First-principles data

| formula | symmetry | observed | functional | bulk modulus [GPa] |
|---|---|---|---|---|
| AlFe3Ca3NaSi8O24 | P1 | - | r2SCAN+U | 122 |
| beta-Fe2O3 | - | Fe2O3 (hematite, R-3c): bulk modulus = 207 GPa | r2SCAN+U | 202 |
| GaNb2C MAX phase | P63/mmc | - | r2SCAN | 188 |
| intermetallic Fe3Al2Sn4 | Cmcm | - | r2SCAN | 82 |
| AlAg2BSe4 | I-4 | - | r2SCAN | 68 |
| intermetallic NbVNi | Amm2 | - | r2SCAN | 208 |
| Ba3Bi2O6 | I4/mmm | - | r2SCAN+rVV10 | 82 |
| iron germanide (Fe5Ge) | P-3m1 | - | r2SCAN | 165 |
| iron rhodium boride (FeRh6B3) | Cmc21 | - | r2SCAN | 234 |
| In2CdSiAs4 | I-4 | - | r2SCAN | 62 |
| copper manganese sulfide (Cu4MnS4) | I-42m | - | r2SCAN | 82 |
| In3SbTe2 | Immm | - | r2SCAN+rVV10 | 53 |
| FeIr10B3 | Fm-3m | - | r2SCAN | 323 |
| lead tin telluride (Pb3SnTe4) | Pm-3m | - | r2SCAN+rVV10 | 45 |
| barium calcium magnesium phosphide (BaCaMgP2) | Cmc21 | - | r2SCAN+rVV10 | 49 |
| Mn8Co | I4/mmm | - | r2SCAN | 92 |
| titanium chromium arsenide (TiCrAs) | P-62m | - | r2SCAN | 118 |
| ZrW7 | Im-3m | - | r2SCAN | 281 |
| Fe7Ti3O15 | Cc | - | r2SCAN+U | 194 |
| MgSr2BaSi2O8 | P-3m1 | - | r2SCAN | 110 |
| intermetallic ThNi2Al | P63/mmc | - | r2SCAN | 119 |
| Magnéli phase V5O9 | - | - | r2SCAN+rVV10 | 219 |
| CaLiAsO4 | Cmcm | - | r2SCAN | 86 |
| scandium rhodium selenide (Sc7Rh2Se2) | Imm2 | - | r2SCAN+rVV10 | 92 |